Calculations on the reaction Ni(CH2CHCH2)(Cp)* → Ni(CH2CHCH2)* + (Cp)* on Ni/Si-terminated NiSi(111) precovered with 1.9 (Cp) per nm² (1.54 nm² cell) with rev-vdW-DF2 (remark: this method missed its lab check on clean surfaces' barriers; a lower path may have been missed) yield a forward activation barrier from the adsorbed reactant of 0.81 eV and a transition-state level on the energy profile, with the gas-phase reactant as zero of -1.17 eV.
Calculations on a shorted capacitor of polar (Pca21) ZrO2 (001) between Mo(110) electrodes (8 cation planes thick, bcc Mo strained to fit the film, abrupt single-domain model, polarization counted from cubic fluorite) with r²SCAN+rVV10 (remark: this method missed its lab check; includes any change in the interface's bonding) yield an n-type SBH difference between polarization states (away from minus toward the electrode) of 0.03 eV and an effective charge-screening length l_eff of 0.002 angstrom.
With r²SCAN molecular dynamics, we obtain for the recoil ejection of HfCl3 from the surface of a-HfO₂ with each replaced O exchanged for 2 Cl, 5.0 per nm², starting from the bare surface (kick along the outward normal to the group HfCl3 as a whole, which has 1 Hf-O and 2 Hf-Cl bonds to the surface and whose Hf lies 1.94 Å below the highest atom, 1.19 nm² cell at 0 K) (remark: not checked against measurements; may be off, as the trajectory didn't conserve energy well; a learned potential made the glass) a residual outward E_trans of escaped HfCl₄ (est., E_recoil = 2.429 eV) of 0.06 eV.
Calculations on the reaction Al* + 3 F* + TMEDA(g) → Al vacancy + AlF3(TMEDA)(g) (TMEDA = tetramethylethylenediamine) at a top Al atom (originally bonded to 5 F) on α-AlF3(11-20) (1.39 nm² cell) with HSE06-D3(BJ)//r²SCAN+rVV10 (remark: not checked against measurements) yield a net reaction energy per atom removed of 1.79 eV.
With LAK on r²SCAN geometries, we obtain for an O atom (neighbours Ga at 1.88 Å (which has 4 O), Ga at 1.94 Å (5 O), Ga at 1.96 Å (4 O); 3.22 Å from the defect) at an O vacancy holding one H (charge +1; as H on metal; the missing O was bonded to 1 In and 2 Ga; nearest metals Ga at 1.8 Å, Ga at 2.2 Å, In at 3.3 Å, In at 3.4 Å and Ga at 3.5 Å) in amorphous InGaZnO_x (In/Ga/Zn molar ratio 1/2/1) (remark: such values missed their lab check; a learned potential made the glass) a ¹⁷O quadrupole coupling constant (C_Q) of 5.37 MHz and an electric field gradient asymmetry parameter of 0.55.
With r²SCAN, we obtain for an O atom (bonded to 1 In and 2 Zn; 3.81 Å from the defect) at interstitial H (charge +1; as a hydroxyl; nearest metals Ga at 2.4 Å, In at 2.6 Å, Zn at 2.9 Å, In at 3.1 Å and In at 3.2 Å) in amorphous InGaZnO_x (In/Ga/Zn molar ratio 5/1/6) (remark: such values missed their lab check; a learned potential made the glass; the sign means little, as η is near 1) a ¹⁷O quadrupole coupling constant (C_Q) of -3.14 MHz and an electric field gradient asymmetry parameter of 0.92.
With LC-ωPBE-D3(BJ)/SMD//B3LYP-D4, we obtain for Ti–O bond cleavage in Ti(OH)F₂-OTi(OH)₃ (a cluster model of TiO₂) by HF in aqueous solution (3 further explicit waters, etchant at 1 mol/L, a path on which the metal first binds the new group) (remark: this method missed its lab check; no saddle was found, so a constrained structure stands in for it; includes the metal's uptake of water; the metal may hold too few waters; forms with a further bridge, which can be much lower, were left out) a ΔG_TS2 relative to the free reactants (Ti-O breaking, T = 25 °C) of -3.2 kJ/mol.
Calculations on a zero-bias junction of FE Hf₀.₅Zr₀.₅O₂(001) (Pca2_1) with Ta-terminated TaN(111) on both sides (8 cation planes thick, ordered alloy, rock-salt TaN strained to fit the film, abrupt single-domain model, polarization counted from cubic fluorite, with 1/2 O added for each outermost cation at its top interface, at the bottom electrode) with r²SCAN+rVV10 (remark: this method missed its lab check; an electrode reconstructed; includes any change in the interface's bonding) yield an n-type SBH difference between polarization states (away from minus toward the electrode) of -0.78 eV and an effective charge-screening length l_eff of -0.056 angstrom.